- N2 adsorbed on a β-Si3N4(0001) surface terminated with 6.0 OH nm⁻² and 6.0 NH nm⁻², non-dissociative adsorption, θ = 0.67 nm⁻²: r²SCAN+rVV10 (remark: the surface is metastable, as it has a lower form) closest nonbonded contact between adsorbate N and surface O 3.05 Å, largest change in N-N bond length on adsorption 0.000 Å